First-principles data

We ran r²SCAN+rVV10 on C21H44LiN3Si2 in P1 and found that its n(Si 3p) per atom summed over filled states is 1.4, its mean energy of the filled silicon 3p states measured from the valence band edge is -3.13 eV, its n(C 2p) per atom summed over filled states is 3.1, its mean energy of the filled carbon 2p states measured from the valence band edge is -5.21 eV, its n(N 2p) per atom summed over filled states is 3.9 and its mean energy of the filled nitrogen 2p states measured from the valence band edge is -3.54 eV.
We ran r²SCAN+U on Li4Co3O7 in P-1 and found that its n(Co 3d) per atom summed over filled states is 7.1, its mean energy of the filled cobalt 3d states measured from the valence band edge is -2.65 eV, its n(O 2p) per atom summed over filled states is 5.1 and its mean energy of the filled oxygen 2p states measured from the valence band edge is -3.25 eV.
We ran DFT (r2SCAN) on Y2IrGe2 in No. 12 and found that its n(Ge 4p) per atom summed over filled states is 3.0 and its EF-referenced center of mass of the occupied Ge 4p partial DOS is -3.09 eV.
When Zr2InSb2 in No. 127 is calculated with DFT (r2SCAN), the n(Zr 4d) per atom summed over filled states is 3.2, the EF-referenced center of mass of the occupied Zr 4d partial DOS is -2.03 eV, the n(In 5s) per atom summed over filled states is 1.4, the EF-referenced center of mass of the occupied In 5s partial DOS is -5.27 eV, the n(In 5p) per atom summed over filled states is 1.8 and the n(Sb 5s) per atom summed over filled states is 1.5.
When Ti3TaSn2C2 in No. 156 is calculated with DFT (r2SCAN), the n(Ti 3d) per atom summed over filled states is 2.9, the EF-referenced center of mass of the occupied Ti 3d partial DOS is -2.69 eV, the n(Ta 5d) per atom summed over filled states is 4.0, the EF-referenced center of mass of the occupied Ta 5d partial DOS is -3.55 eV, the n(Sn 5s) per atom summed over filled states is 1.4 and the EF-referenced center of mass of the occupied Sn 5s partial DOS is -8.01 eV.
We ran r²SCAN+rVV10 on SbKr3F11 in No. 2 and found that its n(Sb 5s) per atom summed over filled states is 0.6, its mean energy of the filled antimony 5s states measured from the valence band edge is -6.92 eV, its n(Sb 5p) per atom summed over filled states is 0.8, its mean energy of the filled antimony 5p states measured from the valence band edge is -3.77 eV, its n(Kr 4p) per atom summed over filled states is 4.8 and its mean energy of the filled krypton 4p states measured from the valence band edge is -3.52 eV.
When C16H18Br2N2Zn in No. 11 is calculated with r²SCAN+rVV10, the n(N 2p) per atom summed over filled states is 3.6, the mean energy of the filled nitrogen 2p states measured from the valence band edge is -4.96 eV, the n(H 1s) per atom summed over filled states is 0.7, the mean energy of the filled hydrogen 1s states measured from the valence band edge is -5.08 eV, the n(Zn 3d) per atom summed over filled states is 10 and the mean energy of the filled zinc 3d states measured from the valence band edge is -5.30 eV.
When C22H18N4O4 in No. 2 is calculated with r²SCAN+rVV10, the n(C 2p) per atom summed over filled states is 2.5, the mean energy of the filled carbon 2p states measured from the valence band edge is -5.84 eV, the n(H 1s) per atom summed over filled states is 0.6, the mean energy of the filled hydrogen 1s states measured from the valence band edge is -7.16 eV, the n(O 2p) per atom summed over filled states is 4.7 and the mean energy of the filled oxygen 2p states measured from the valence band edge is -4.15 eV.
When Cs2K3CuSb2 in No. 166 is calculated with r²SCAN+rVV10, the n(Sb 5s) per atom summed over filled states is 1.7, the mean energy of the filled antimony 5s states measured from the valence band edge is -7.75 eV, the n(Sb 5p) per atom summed over filled states is 4.7 and the mean energy of the filled antimony 5p states measured from the valence band edge is -0.77 eV.
When YZrCo8B2 in No. 65 is calculated with DFT (r2SCAN), the n(B 2p) per atom summed over filled states is 2.8 and the EF-referenced center of mass of the occupied B 2p partial DOS is -4.32 eV.
We ran DFT (r2SCAN) on Zr2Ru5GaSi2 in No. 127 and found that its n(Ga 4p) per atom summed over filled states is 2.2, its EF-referenced center of mass of the occupied Ga 4p partial DOS is -3.15 eV, its n(Si 3p) per atom summed over filled states is 2.6 and its EF-referenced center of mass of the occupied Si 3p partial DOS is -4.52 eV.
We ran r²SCAN+rVV10 on C4H10Al3FNO13P3 in P-1 and found that its n(C 2p) per atom summed over filled states is 2.8, its mean energy of the filled carbon 2p states measured from the valence band edge is -4.93 eV, its n(P 3p) per atom summed over filled states is 1.1, its mean energy of the filled phosphorus 3p states measured from the valence band edge is -5.91 eV, its n(O 2p) per atom summed over filled states is 5.1 and its mean energy of the filled oxygen 2p states measured from the valence band edge is -3.47 eV.